{"formula": "LiMgRhSn", "sg": "F-43m", "xc": "PBEsol with the coupling to phonons", "linear specific heat coefficient [mJ/(mol K²)]": 5.17}
{"formula": "Ba2Rh3Cd", "sg": "R-3m", "xc": "PBEsol with the coupling to phonons", "linear specific heat coefficient [mJ/(mol K²)]": 11.47}
{"formula": "SrPd2Cd2", "sg": "I4/mmm", "xc": "PBEsol with the coupling to phonons", "linear specific heat coefficient [mJ/(mol K²)]": 5.09}
{"formula": "Th2Pb", "sg": "I4/mcm", "xc": "PBEsol with the coupling to phonons", "linear specific heat coefficient [mJ/(mol K²)]": 7.85}
{"formula": "Lu2Au3", "sg": "I4/mmm", "xc": "PBEsol with the coupling to phonons", "linear specific heat coefficient [mJ/(mol K²)]": 7.12}
{"formula": "Sr2PtGa", "sg": "R3m", "xc": "PBEsol with the coupling to phonons", "linear specific heat coefficient [mJ/(mol K²)]": 10.23}
{"formula": "NbBe2", "sg": "Fd-3m", "xc": "PBEsol with the coupling to phonons", "linear specific heat coefficient [mJ/(mol K²)]": 4.13}
{"formula": "RuIrBe2", "sg": "Fm-3m", "xc": "PBEsol with the coupling to phonons", "linear specific heat coefficient [mJ/(mol K²)]": 11.47}
{"formula": "NaPd3H2", "sg": "Cmmm", "xc": "PBEsol with the coupling to phonons", "linear specific heat coefficient [mJ/(mol K²)]": 4.23}
{"formula": "PtCuBe2", "sg": "Fm-3m", "xc": "PBEsol with the coupling to phonons", "linear specific heat coefficient [mJ/(mol K²)]": 4.31}
{"formula": "KYPt2As2", "sg": "P6_3/mmc", "xc": "PBEsol with the coupling to phonons", "linear specific heat coefficient [mJ/(mol K²)]": 15.18}
{"formula": "Ti2CP", "sg": "P6_3/mmc", "xc": "PBEsol with the coupling to phonons", "linear specific heat coefficient [mJ/(mol K²)]": 10.88}
{"formula": "LiPtGa2", "sg": "Fm-3m", "xc": "PBEsol with the coupling to phonons", "linear specific heat coefficient [mJ/(mol K²)]": 2.94}
{"formula": "LiRh6SiP3", "sg": "P-6m2", "xc": "PBEsol with the coupling to phonons", "linear specific heat coefficient [mJ/(mol K²)]": 14.37}
{"formula": "Mo2H3", "sg": "P-3m1", "xc": "PBEsol with the coupling to phonons", "linear specific heat coefficient [mJ/(mol K²)]": 4.79}
{"formula": "Cu3Au-type ZrIr3", "xc": "PBEsol with the coupling to phonons", "linear specific heat coefficient [mJ/(mol K²)]": 10.41}
{"formula": "IrCd4", "sg": "Im-3m", "xc": "PBEsol with the coupling to phonons", "linear specific heat coefficient [mJ/(mol K²)]": 8.88}
{"formula": "In3Pb", "sg": "R-3m", "xc": "PBEsol with the coupling to phonons", "linear specific heat coefficient [mJ/(mol K²)]": 9.48}
{"formula": "Pd2AuH2", "sg": "I4/mmm", "xc": "PBEsol with the coupling to phonons", "linear specific heat coefficient [mJ/(mol K²)]": 4.52}
{"formula": "LaRePO", "sg": "P4/nmm", "xc": "PBEsol with the coupling to phonons", "linear specific heat coefficient [mJ/(mol K²)]": 5.46}
{"formula": "Li2AgSn", "sg": "F-43m", "xc": "PBEsol with the coupling to phonons", "linear specific heat coefficient [mJ/(mol K²)]": 3.30}
{"formula": "Ti3C2N", "sg": "P6_3/mmc", "xc": "PBEsol with the coupling to phonons", "linear specific heat coefficient [mJ/(mol K²)]": 5.78}
{"formula": "YAlC", "sg": "Cmcm", "xc": "PBEsol with the coupling to phonons", "linear specific heat coefficient [mJ/(mol K²)]": 1.13}
{"formula": "TaRh3H", "sg": "Pm-3m", "xc": "PBEsol with the coupling to phonons", "linear specific heat coefficient [mJ/(mol K²)]": 9.03}